HSE06 predicts that BiSc₂SbSe₂Te₄ in No. 6 (remark: doubtful: it includes the strain energy of another functional's geometry) has a ΔH_mix relative to BiSb₃Se₂Te₄ (P1) and BiSc₃Se₂Te₄ (P1) of 15.42 meV per atom.